AgCuGaS4Zn (space group I-4); r2SCAN+rVV10; reflectivity difference ΔR between polarisations at λ = 1064 nm: 51 points
silicon dicarbide (space group Pbam); r2SCAN+rVV10; reflectivity difference ΔR between polarisations at λ = 1064 nm: 89 points